Simulation summary

cubic Ag (space group Im-3m) | DFT-PBEsol (remark: doubtful) | density of states within about 0.4 eV of the Fermi level 0.265 states/eV per atom
ZrCuSiAs (space group P4/nmm), neutral Si vacancy, 32-atom cell | DFT-PBEsol | density of states within about 0.4 eV of the Fermi level 0.221 states/eV per atom
monoclinic Ag3Cu3Sn2 (space group Pm), Cd substituting for Ag (Cd_Ag) (site 3 of 3), 1 in 12 | DFT-PBEsol | density of states within about 0.4 eV of the Fermi level 0.242 states/eV per atom
orthorhombic TaIrSi (space group Pnma), Au substituting for Ir (Au_Ir), 1 in 8 | DFT-PBEsol | density of states within about 0.4 eV of the Fermi level 0.366 states/eV per atom
PtPdGeSi (space group Pmn21), Bi substituting for Si, 25% Bi | DFT (r2SCAN) | density of states within about 0.4 eV of the Fermi level 0.309 states/eV per atom
cubic MoO3, neutral Cu at an interstitial site (Cu_i), 32-atom cell | AM05 | density of states within about 0.4 eV of the Fermi level 0.257 states/eV per atom
tetragonal Mg4P2Se (space group P4/mmm), neutral vacant Mg site (Va_Mg) (next to 2 P and 2 Se), 28-atom cell | DFT-PBE | density of states within about 0.4 eV of the Fermi level 0.473 states/eV per atom
orthorhombic Si2CGe (space group Pmm2) | DFT-PBEsol | density of states within about 0.4 eV of the Fermi level 0.135 states/eV per atom